Calculated properties

formula & case & method & remark & result \\
\hline
free-standing ZrO$_2$ slab (parent phase: polar orthorhombic Pca21, orientation: (100), cation layers: 6) & unpassivated surfaces, 2×1 lateral cell, c as the polar axis & r²SCAN+rVV10 & not checked against measurements & effective coordination number in cation layer 1 (counted from the surface, mean of both faces) 4.8; effective coordination number in cation layer 2 (counted from the surface, mean of both faces) 6.0; effective coordination number in cation layer 3 (counted from the surface, mean of both faces) 6.4 \\
(111) slab in vacuum with 8 cation layers cleaved from bulk cubic HfO$_2$ (space group P$\bar{4}$3m) & symmetry-restricted, without adsorbates & r²SCAN+rVV10 & not checked against measurements; keeps its phase only while its symmetry is held & effective coordination number in cation layer 1 (counted from the face with the higher vacuum level) 6.5; effective coordination number in cation layer 2 (counted from the face with the higher vacuum level) 7.4; effective coordination number in cation layer 3 (counted from the face with the higher vacuum level) 7.3; effective coordination number in cation layer 4 (counted from the face with the higher vacuum level) 7.3; effective coordination number in cation layer 5 (counted from the face with the higher vacuum level) 7.3; effective coordination number in cation layer 6 (counted from the face with the higher vacuum level) 7.3 \\
free-standing Hf$_{0.5}$Zr$_{0.5}$O$_2$ slab (parent phase: polar orthorhombic Pca21, orientation: (111), cation layers: 5) & polar axis: c, cation order: alternating Hf/Zr planes, cell: 1×2 (91 Å²), adsorbates per cell: 1 OH⁻ (positive face) and 1 H⁺ (negative face) & r²SCAN+rVV10 & not checked against measurements & effective coordination number in cation layer 1 (counted from the polarization's positive face) 5.8; effective coordination number in cation layer 2 (counted from the polarization's positive face) 6.7; effective coordination number in cation layer 3 (counted from the polarization's positive face) 6.8; effective coordination number in cation layer 4 (counted from the polarization's positive face) 6.7; effective coordination number in cation layer 5 (counted from the polarization's positive face) 5.8 \\